| Crystal | System | Method | Remark | Change in adsorption energy relative to the clean surface (positive = weaker binding) [eV] |
|---|---|---|---|---|
| Rh(EtCp)(cod) adsorbed on Rh(111) precovered with 7.6 O per nm² | 1.57 nm² cell, cod: 1,5-cyclooctadiene | rev-vdW-DF2 | this method missed its lab check on clean surfaces; includes a transfer of charge that depends on the cell, and is probably overstated; the layer has a lower arrangement that the search missed; the search may have missed a lower arrangement of the layer; it binds differently on the clean surface | 0.21 |
| CH2 adsorbed on ethylbenzene-precovered Mo(110) (1.7 PhEt/nm²) | 1.75 nm² cell, PhEt: ethylbenzene | r²SCAN+rVV10//rev-vdW-DF2 | the same calculation in rev-vdW-DF2 missed its lab check on clean surfaces; the search may have missed a lower arrangement of the layer; the clean surface's cell may differ in width | -0.01 |
| RuCp2 adsorbed on Ru(10-15) precovered with 8.9 NH per nm² | 1.69 nm² surface supercell | RPBE//rev-vdW-DF2 | the same calculation in rev-vdW-DF2 missed its lab check on clean surfaces; an adsorbed state may be short-lived; it binds differently on the clean surface | 0.97 |